Simulation summary

According to r2SCAN, orthorhombic HfS2 (Pbca, no. 61) has a density of 6.831 g/cm³, a mean distance to the nearest neighbour of 2.531 Å, a lattice constant a of 6.158 Å, a lattice constant b of 11.99 Å, a lattice constant c of 6.391 Å and a mean distance from the S site to its first shell of neighbours of 2.612 Å. Experiment gives HfS2 (hexagonal, P-3m1) a density of 6.03 g/cm³ (theoretical density).

According to r2SCAN, rhombohedral MgHgO2 (R-3m, no. 166) (uniaxial strain ∥ [1-100]: -1%) (remark: without LO-TO splitting) has a highest zone-center phonon frequency of 681 cm⁻¹.